amorphous In-Ga-Zn-O (In:Ga:Zn = 1:4:1), Ga atom (bonded to 3 O and 1 H; to 4 O without the defect; 1.76 Å from the defect) at an O vacancy holding one H (charge +1; as H on metal; the missing O was bonded to 1 In and 2 Ga; nearest metals Ga at 1.8 Å, Ga at 1.9 Å, In at 2.4 Å, Ga at 3.2 Å and Ga at 3.5 Å) by DFT (r2SCAN) (remark: such values missed their lab check; a learned potential made the glass) -> ⁷¹Ga quadrupolar coupling constant C_Q 23.9 MHz, η_Q 0.27